First-principles data

B6Sb (P-3m1) by r2SCAN → net magnetic moment 0.00 μB/atom